Simulation summary

A neutral As vacancy defect (Vac_As) (site 2 of 3) in AlB3PAs3 (Pm, #6) (32-atom supercell) was studied in HSE06, where its density of states N(E) averaged over approximately E_F ± 0.4 eV equals 0.102 states/eV per atom.
LaSc3Al8 (P3m1) was studied in HSE06, where its density of states N(E) averaged over approximately E_F ± 0.4 eV equals 0.454 states/eV per atom.
HfNbCr4 (F-43m) was studied in r2SCAN+rVV10, where its density of states N(E) averaged over approximately E_F ± 0.4 eV equals 0.661 states/eV per atom.
Within r²SCAN, a neutral Bi-on-Ag antisite defect (Bi_Ag) in AgCuIn2Bi2 (F222, #22) (36-atom supercell) is found to have a density of states N(E) averaged over approximately E_F ± 0.4 eV of 0.365 states/eV per atom.
A neutral Se-on-Te antisite defect (Se_Te) in Sc4TeSe3 (Pmmm, #47) (32-atom supercell) was studied in r2SCAN+rVV10, where its density of states N(E) averaged over approximately E_F ± 0.4 eV equals 0.629 states/eV per atom.
Within v2-sregTM, CoAg2Cu (Pmm2, #25) is found to have a density of states N(E) averaged over approximately E_F ± 0.4 eV of 0.540 states/eV per atom, a spin polarization near E_F of -44.02 % and a max. atomic spin moment m_s of 1.901 Bohr magnetons.
Within HISS, a Bi atom occupying a Nb lattice site (Bi_Nb) in niobium monosulfide (P3m1, #156) (1/18 substitution) is found to have a density of states N(E) averaged over approximately E_F ± 0.4 eV of 0.502 states/eV per atom.
Within vdW-DF2, a neutral Cu vacancy in Mg2IrCu3 (R-3m) (24-atom cell) is found to have a density of states N(E) averaged over approximately E_F ± 0.4 eV of 0.426 states/eV per atom.
Within LDA, a Hf atom occupying a Zr lattice site (Hf_Zr) (13-fold site) in Fe2Zr3Si4 (C2/m, #12) (1/9 substitution) is found to have a density of states N(E) averaged over approximately E_F ± 0.4 eV of 0.577 states/eV per atom.
Within PBEsol, CrAu12In3 (P4/mmm) is found to have a density of states N(E) averaged over approximately E_F ± 0.4 eV of 0.379 states/eV per atom, a spin polarization near E_F of -0.42 % and a max. atomic spin moment m_s of 3.740 Bohr magnetons.
A neutral Cu vacancy (site 2 of 5) in NiCu15 (P-6m2) (48-atom cell) was studied in r²SCAN, where its density of states N(E) averaged over approximately E_F ± 0.4 eV equals 0.357 states/eV per atom.
Within PBEsol, a neutral Mn-on-Co antisite defect (Mn_Co) in MnFeCoNi (I-4m2, #119) (32-atom supercell) (remark: doubtful) is found to have a density of states N(E) averaged over approximately E_F ± 0.4 eV of 1.271 states/eV per atom, a spin polarization near E_F of 26.52 %, a net μ_spin per cell of 29.82 Bohr magnetons and a max. atomic spin moment m_s of 1.922 Bohr magnetons.